formula  symmetry  functional  real part of the dielectric function at 633 nm  imaginary part of the dielectric constant at a wavelength of 633 nm
hexagonal Al3 Nb1 Ti3  P6_3/m  r²SCAN  0.23  25
La8As3Te4S  R-3m  r²SCAN+rVV10  4.9  1.8
Y4C2Te  R-3m  r²SCAN+rVV10  8.2  8.4
tetragonal Nb2 Te1  P4/nmm  r²SCAN+rVV10  1.8  24
cubic Co1 In1 Pd1 Zr1  F-43m  r²SCAN  7.0  16
orthorhombic Al3 Rh1 Zr3  Cmcm  r²SCAN  -0.05  18
tetragonal B2 Hf1 Rh5 Y2  P4/mbm  r²SCAN  2.1  15
Sc3P  Pnma  r²SCAN  -1.2  15
tetragonal Ir2 Si2 Sm1  P4/nmm  r²SCAN  -1.7  16
cubic Ag1 Ba2 O6 Te1  Fm-3m  r²SCAN  -0.71  2.3
Hf4C2O  C2/m  r²SCAN  3.9  16
tetragonal Eu1 P2 Rh2  I4/mmm  r²SCAN  -0.61  16
LaNi5Si2  Immm  r²SCAN  -6.8  18
orthorhombic B1 Ta1 Ti1  Cmcm  r²SCAN  7.1  18
Au2Sn  Pnma  r²SCAN  -25  24
cubic Ca1 Mg1 Y1 Zn1  F-43m  r²SCAN  -1.2  11
orthorhombic Nb1 P1 V1  Pnma  r²SCAN  -1.6  25
monoclinic Ag2 Ba3 Ge2  C2/m  r²SCAN  4.3  13
Sc6AsP3S2  C2/m  r²SCAN  7.0  6.9
Ag4In3  I4/mmm  r²SCAN  -20  20
hexagonal Ga6 In2 Mg1  P6/mmm  r²SCAN  -17  38
orthorhombic In2 Ir2 Rh1 Y3 Zn1  Amm2  r²SCAN  -1.8  16
tetragonal Ge1 Ni5 Ti1  P4/mmm  r²SCAN  -1.3  43
VNiPt  Imm2  r²SCAN  9.0  41
monoclinic Ge1 S3 Te2 Y6  C2/m  r²SCAN  1.0  6.7
NbRhZn  P-62m  r²SCAN  2.0  31
orthorhombic Nb1 Pt1 Te5  Cmcm  r²SCAN+rVV10  5.4  13
monoclinic Bi2 Pd1 Pt1 Sr1  P2_1/m  r²SCAN+rVV10  -2.9  11
Y6Cu5Al  Cmmm  r²SCAN  -1.7  10
monoclinic Ag2 Cl8 Sb1  C2/m  r²SCAN+rVV10  1.2  2.2
monoclinic Ag2 Au1 Cu2 Pd2  C2/m  r²SCAN  -8.9  15
orthorhombic Ge1 P1 Sc2  Cmcm  r²SCAN  9.4  14